First-principles data

With DFT-PBEsol, we obtain for Al replacing Si (AlSi) (site 2 of 2) in CaPd3Si2 [Imm2] (1 out of 12) a substitutional energy of -0.4 eV.